B at the Σ13 (510)[001] symmetric tilt grain boundary in bcc Mo, one solute atom per 0.76 nm² by PBEsol (remark: only its sign in r2SCAN was checked against measurements) -> Rice-Wang change in the work of separation per solute atom (negative if embrittling) (solute at its most stable site on either fracture surface) 0.90 eV